Simulation summary

| compound | space group | case | method | remark | result |
|---|---|---|---|---|---|
| α-cristobalite SiO2(101) with 4.9 single silanols per nm² | - | etch step (*O)2HfF2 + HF(g) + H2O(g) → (*O)HfF3 + *OH + H2O(g) (HF breaking the Hf-O back bond, with H2O as the proton's relay; once the site has reacted with 1 HF; Hf in place of the reacting Si atom; the site also has a dative bond to *OH), 1.63 nm² cell | HSE06-D3(BJ)//r2SCAN+rVV10 | the path runs on past a lower adduct | theoretical electronic band gap of the thin slab model at the end of the step, including surface states, with any evolved gas removed 7.55 eV; slab HOMO energy vs. vacuum after reaction, with any gas-phase product removed -9.19 eV; lowest unoccupied energy level of the slab relative to vacuum after the reaction step and removal of any gaseous product -1.64 eV |
| gaseous GeOBr2 | - | name: dibromooxogermanium | G0W0@ωB97X-D3(BJ)//ωB97X-D3(BJ) | not checked against measurements | EB of occupied level 10 (numbered from the HOMO, degenerate levels grouped) 25.2 eV; EB of occupied level 11 (numbered from the HOMO, degenerate levels grouped) 25.7 eV; EB of occupied level 12 (numbered from the HOMO, degenerate levels grouped) 28.4 eV |
| the aqueous reaction HCl + Si(OH)3(OSc(OH)2(H2O)) → Si(OH)4 + ScCl(OH)2(H2O) | - | undissociated molecules at 1 mol/L in pure water, no explicit solvent | PBE0-D3(BJ)/SMD//B3LYP-D4 | checked against only a few measurements | free-energy change ΔG from reactants to products at 25 °C -53.0 kJ/mol |
| Sn–N bond cleavage in SnF3-NHSn(OH)3 (a cluster model of an oxidized tin nitride surface) by H3PO4 in aqueous solution | - | 1 M etchant, 3 more waters treated explicitly, bond from the metal to the incoming group forms first | ωB97M-V/C-PCM//B3LYP-D4 | this method missed its lab check; the metal has fewer neighbors than in many solids, so may react far more easily than its film; the metal may hold too few waters; ωB97M-V's barriers on metals are below measured ones; forms with a further bridge, which can be much lower, were left out | Gibbs free energy barrier at 25 °C (largest rise from the reactants or any preceding minimum) 80.8 kJ/mol; base-10 logarithm of the per-bond Eyring rate in s⁻¹ at 25 °C and an etchant concentration of 1 mol L⁻¹ -1.4 |
| β-Si3N4(0001) with 6.0 NH2 and 6.0 NH per nm² | - | reaction N-H* + Si2H6 → N-SiH2(SiH3)* + H2 (first ligand exchange), 1.50 nm² cell | transition-state theory on rev-vdW-DF2//r2SCAN+rVV10 | r2SCAN+rVV10 missed its lab check on barriers | lg(k/s⁻¹) for passage over the barrier from the adsorbed state at 300 °C 1.2; lg(k/s⁻¹) for passage over the barrier from the adsorbed state at 400 °C 2.8 |
| TiB2 | P6/mmm | Pt migration by the vacancy mechanism, on Ti's site, paired with a vacancy of Ti | optB86b-vdW on r2SCAN geometries | the same calculation in r2SCAN missed its lab check; may not be converged with the cell's size | diffusion activation energy at constant vacancy concentration 4.59 eV |
| amorphous In-Zn-O with In:Zn = 1:2 | - | O atom (bonded to 1 In and 3 Zn at 1.96 to 2.11 Å), quenched structure 4, no defects | r2SCAN with semicore states | such values missed their lab check; a learned potential made the glass | C_Q(¹⁷O) 2.10 MHz |
| MgO | - | Cr_Mg defect, charge 0, spin 2, about D4h symmetry, nucleus: O with 1 Cr at 2.07 Å and 5 Mg at 2.12 to 2.13 Å, 2.07 Å from the atom with the most spin, mean of 2 alike | r2SCAN on HSE06 geometries | - | e²qQ/h for ¹⁷O -1.31 MHz; net spin within the atom's Voronoi cell 0.034 electrons |
| 4H-SiC | - | chlorine on the carbon site complexed with vanadium on the silicon site, 4H polytype, charge +2, spin 1, on the quasi-cubic site of C and the quasi-cubic site of Si, about C3v symmetry, nucleus: Si with 4 C at 1.84 to 1.91 Å, 3.17 Å from the atom with the most spin, mean of 6 alike | PBEsol on HSE06 geometries | - | net spin within the atom's Voronoi cell 0.008 electrons |
| (11-20) face of alpha-AlF3 | - | top Al atom (originally bonded to 5 F) carrying 2 py (py = pyridine), in-plane supercell area: 1.39 nm2 | r2SCAN+rVV10 | a state may be metastable | Bader charge q of the aluminum atom 2.62 e; sum of the Bader charges of the ligands 0.15 e; displacement of the Al atom toward the vacuum 0.27 Å; d_min(Al–surface) 1.76 Å; remaining surface coordination of the Al atom, ligands excluded 4 |
| Te at the Cu(111)/Ru(0001) coincidence interface | - | A = 0.72 nm² per solute, coincidence lattice of 13:12 surface meshes, azimuthal rotation 16.1°, Ru strained by -2.7% and -2.7% | PBEsol | the same calculation in r2SCAN missed its lab check; an idealized interface, with no sites tried inside the Ru; the conductor would break within itself first | Δ(2γ_int) per solute atom in the Rice-Wang model, solute on the Cu fracture surface (negative = embrittling) -1.94 eV |
| pristine Ta(110) | - | band of the bend of CH bonded to two C and two Ta (mixed with the C-C stretch of CH bonded to two C and two Ta; the 7th highest in wavenumber of 9 such; one mode per cell) at the reacting site after the step RuCp2 → Ru(C5H5)* + C5H5*, slab model with a cell area of 1.2 nm² | PBEsol | such values missed their lab check in r2SCAN+rVV10; the product may have lower forms | band position (harmonic approximation) 808 cm^-1 |